Computed values

Formula  Symmetry  Case  Theory  Remark  Surface energy γ [J/m²]  experimental value
Ti4NiGe3 (101) surface  I4/mcm  11.0 Å thin film  hybrid DFT (HSE06)  doubtful: it includes the strain energy of another functional's geometry  1.80  -
orthorhombic NiGe (010) surface  -  5.1 Å thin film  DFT (r2SCAN)  -  1.55  -
Hf2Ta3Si4 (100) surface  P2_1/c  12.8 Å thin film  PET-MAD-S 1.6 (machine-learned potential)  -  2.02  -
α-GaBr2 (001) surface  -  10.0 Å thin film  DFT (r2SCAN)  -  0.05  -
LaRu2Sb2  I4/mmm  (101) surface, 4.1 Å film  DFT-PBEsol  -  1.24  -
ZnGaSnSb3 (100) surface  Imm2  8.8 Å thin film  DFT (r2SCAN)  doubtful: it includes the strain energy of another functional's geometry  0.56  -
W  Pm-3n  (110) surface, 4.4 Å film  DFT-PBEsol  -  3.85  W (bcc, Im-3m): mean surface energy 2.8 J/m²
HfGe  Cmcm  (100) surface, 9.3 Å film  DFT (r2SCAN)  -  2.09  -
CoPt3Ni2 (100) surface  C2/m  19.4 Å thin film  MACE-MPA-0 (machine-learned potential)  -  1.60  -
BaRhPtIn2 (100) surface  P4/nmm  4.6 Å thin film  hybrid DFT (HSE06)  doubtful: it includes the strain energy of another functional's geometry  0.78  -
Cs2CuAuCl6  I4/mmm  (100) surface, 3.6 Å film  hybrid DFT (HSE06)  -  0.10  -
CuAsSe (100) surface  Pnma  11.6 Å thin film  hybrid DFT (HSE06)  doubtful: it includes the strain energy of another functional's geometry  0.27  -